DFT results

CaMgRb2F6 [Fm-3m] | WC (remark: doubtful: it includes the strain energy of another functional's geometry) | alloy formation enthalpy from the Pm-3m parent compounds MgRbF3 and CaRbF3 -9.450 meV atom⁻¹